alpha-Al2O3 [R-3c, No. 167], V(O), charge -1, spin 1/2, about C1 symmetry, nucleus: O with 3 Al at 1.78 to 1.87 Å, 4.47 Å from the atom with the most spin by DD-PBE0 on HSE06 geometries (remark: this charge is never the stable one) -> ¹⁷O hyperfine coupling (A_xx + A_yy + A_zz)/3 -95.9 MHz, anisotropic part b of the ¹⁷O hyperfine interaction (A∥ = a_iso + 2b) -7.57 MHz, ¹⁷O quadrupolar coupling constant C_Q 2.51 MHz, Voronoi spin population of the atom 0.057 electrons
amorphous In-Ga-Zn oxide (In:Ga:Zn = 2:1:1), Zn atom (bonded to 4 O; 2.72 Å from the defect) at an O vacancy (charge +2; the missing O was bonded to 3 In; nearest metals In at 2.2 Å, In at 2.5 Å, Ga at 2.7 Å, Zn at 2.7 Å and Zn at 2.8 Å) by HSE06 on r2SCAN geometries (remark: such values missed their lab check; a learned potential made the glass; includes a lasting rearrangement of the glass) -> ⁶⁷Zn C_Q 28.3 MHz
gaseous HfCl4(NCMe), NCMe: acetonitrile by PBE0-D3(BJ) -> distance from the central Hf to the ligand Cl atom 2.338 Å, distance from the central Hf to the ligand N atom 2.360 Å, IAO atomic charge at the Hf center 1.22 e, q(Hf) of the central atom from Bader analysis 2.49 e
α-cristobalite SiO2(101) with 4.9 Q³ silanols/nm², In atom (in C6H19HfInN3O2; bonded to 2 O and N, and to 2 O of the surface) of the adsorbed product of the step In-O-H* + Hf(NMe2)4 → In-O-Hf(NMe2)3* + HNMe2 (earlier: InMe3 binds at O-H and loses Me as CH4, then H2O replaces the grafted group's Me with OH, releasing CH4 (twice)), θ = 0.61 nm⁻² by HSE06 ΔSCF on r2SCAN+rVV10 geometries (remark: its lab check passed, but had no case like this; its calibration, in a metal, may not carry over; the product may have lower forms) -> In 3d5/2 XPS binding energy referred to the vacuum level of the surface before adsorption and calibrated to a single measured peak 450.98 eV
amorphous mixed oxide of indium, gallium and zinc in the atomic proportions 4:1:1, In atom (bonded to 5 O at 2.07 to 2.25 Å), quenched structure 1, no defects by r2SCAN (remark: such values missed their lab check, which had only other elements; a learned potential made the glass) -> ¹¹⁵In NMR quadrupolar coupling parameter C_Q -217 MHz, η (EFG) 0.61
w-ZnO:Ca with Ca at 41.7% of cation sites, no applied stress, one SQS realization with cell contents Zn28Ca20O48, uniformly poled (one domain) by LDA (remark: not checked against measurements) -> C11 164 GPa, C12 117 GPa, C13 102 GPa, C33 95 GPa, C44 38 GPa
a parallel bilayer of ZrS2 on H-MoTe2 in AbA CaB stacking, sites lettered from the bottom, anions in capitals, strained to a common lattice by rev-vdW-DF2 (remark: not checked against measurements; rough, as the gap is nearly or fully closed) -> electrostatic potential of the top vacuum region relative to the bottom one -417.4 mV, ω_shear (rigid layers) 10.7 1/cm, interlayer breathing frequency ω_LB in the rigid-layer model 32.3 1/cm
Si–Si bond scission by OH⁻ in water for the silicon model cluster Si(SiH3)2(OH)–SiH3, explicit solvation by 3 further H2O, 1 mol dm⁻³ etchant, by an associative mechanism by DLPNO-CCSD(T)/CBS//B3LYP-D4 plus ωB97M-V/SMD solvation (remark: this method missed its lab check; the change with temperature is unreliable) -> log₁₀(k_TST/s⁻¹) per bond (80 °C, [etchant] = 1 M) 3.5
gas-phase reaction CH2CHOH → CH2CO + H2 by ωB97M-V//PBE0-D3(BJ) (remark: not checked against measurements) -> molar enthalpy of reaction at 298 K 73.4 kJ mol⁻¹
perfect crystal of fcc Ir, 0 K tensile loading normal to (111), laterally clamped and unsheared, slip excluded by the minimal cell, tension-positive convention by r2SCAN -> σ_nn(ε = 0%) 0.1 GPa, σ_nn(ε = 3%) 19.2 GPa, σ_nn(ε = 6%) 33.4 GPa, σ_nn(ε = 9%) 43.4 GPa, σ_nn(ε = 12%) 49.8 GPa, σ_nn(ε = 15%) 53.0 GPa
dimerized Si(100) (2×1) with a monolayer of Cl, one on each dimer atom, I atom (bonded to Si of the surface) of reacted HfI4 (split into ClHfI3 (with Cl from the slab, with no bond to the surface) and I (on Si)), θ = 0.85 nm⁻² by HSE06 ΔSCF on r2SCAN+rVV10 geometries (remark: its lab check passed, but had no case like this; other products may be lower) -> I 3d5/2 XPS binding energy referred to the vacuum level of the surface before adsorption and calibrated to a single measured peak 625.05 eV
clean Ru(0001), surface Ru atom (bonded to 9 Ru, and to Mo of the adsorbate; 0.1 Å above the adsorbate-free surface's top heavy atom) beside the adsorbed product of the step MoF6 → MoF5* + F*, θ = 0.99 nm⁻² by RPBE ΔSCF on r2SCAN+rVV10 geometries (remark: its lab check passed, but had no case like this; the product may have lower forms) -> Ru 3d5/2 XPS peak position on a Fermi-referenced binding-energy scale calibrated with one measured line 279.94 eV, ΔBE(Ru 3d5/2) vs. the substrate peak -0.06 eV
individual Ru atom on a free-standing 1H-WS2 membrane with a defect cut from its upper face by removing one W and three S atoms bonded to it by rev-vdW-DF2 on r2SCAN+rVV10 geometries (remark: the same calculation in r2SCAN+rVV10 missed its lab check) -> adsorption energy at the most stable site, relative to the isolated atom (positive = bound) 7.92 eV, ΔE at the most stable site, relative to an adatom on the defect-free sheet -5.05 eV
the transition state in the aqueous cleavage of the Y-O bond of Y(OH)2(H2O)-OY(OH)2(H2O) (a cluster model of Y2O3) by water, 3 further explicit waters, in pure water, hydrolysis; at this point: Y-O breaks by B3LYP-D4/C-PCM -> Y–O_LG distance (LG: leaving group) 3.300 Å, imaginary frequency magnitude 85 1/cm
gas-phase reaction AsI3 + NH3 → AsI2(NH2) + HI by ωB97M-V//PBE0-D3(BJ) (remark: not checked against measurements; the saddle lies below the separated products; the barrier from the reactants' complex may be much higher) -> single-step enthalpy of the transition state relative to separated reactants at 298 K 55.2 kJ mol⁻¹, ΔG‡ (298 K, 1 bar), one step, relative to separated reactants 96 kJ mol⁻¹, ΔG‡ (500 K, 1 bar), one step, relative to separated reactants 125 kJ mol⁻¹, ΔG‡ (700 K, 1 bar), one step, relative to separated reactants 152 kJ mol⁻¹
α-In2Se3/α-In2Se3 bilayer (top layer fourfold side down, bottom layer fourfold side up) undergoing interlayer translation from AcBbA BcCaB to AcBbA CaAbC, under a normal load of 0.5 GPa, stacking sequence read from the bottom, uppercase = anion by LDA (remark: not checked against measurements; a layer's own planes slip at some shifts, so it may keep its form only by symmetry) -> shear DW energy (FK model) 0.745 eV/nm, tensile domain wall energy (Frenkel-Kontorova model) 1.387 eV/nm, width of a tensile stacking boundary according to the Frenkel-Kontorova model 5.38 nm